Computed values

C₁₅H₉BrMnN₃O₃ (space group P1̄) by r2SCAN+rVV10 → me* (DOS) 5.2 m_0, Nc at room temperature 2.9e+20 per cm³, energy separation to the next conduction band 0.05 eV, effective hole mass 9.2 m_0, valence-band density-of-states effective mass 5.8 m_0, effective density of states in the valence band at room temperature 3.5e+20 per cm³
AcAsCaH₂ (space group Cmcm) by r2SCAN with spin–orbit coupling → SOC-induced valence-band spin splitting 0.00 meV, valence-band spin-splitting coefficient α 0.00 eV Å, spin splitting of the conduction band 0.00 meV, spin-splitting coefficient αCB 0.00 eV Å
Ca₅GaMg₂ (space group Pbam) by DFT (r2SCAN) → EFG tensor eigenvalue Vzz for Mg 0.32 ×10²¹ V/m², Mg quadrupolar asymmetry parameter ηQ 0.16, modulus of the magnesium nuclear quadrupole coupling e²Qq/h 1.54 MHz, highest nuclear quadrupole resonance frequency of magnesium 0.460 MHz, EFG tensor eigenvalue Vzz for Ga 4.41 ×10²¹ V/m², Ga quadrupolar asymmetry parameter ηQ 0.08
PPd₅Sn (space group P4/mmm) by DFT (r2SCAN) → reflectivity for light of wavelength 450 nm 54 %, reflectivity for light of wavelength 550 nm 60 %, reflectivity for light of wavelength 633 nm 60 %, reflectivity for light of wavelength 650 nm 59 %